Computed values

[PBEsol] AsCs2F6Rb (space group Fm-3m, cubic), under uniaxial strain of +1.6% in the [110] direction: E(ε) − E(0) = 0.305 meV/atom, σ_uniaxial (tensile > 0) = 0.289 GPa
[BEEF-vdW] As3Ga5N2 (space group R3m, rhombohedral), fixed Ga5N2P3 cell: electronic density of states near the Fermi level (within about 0.2 eV) = 0.064 states/eV per atom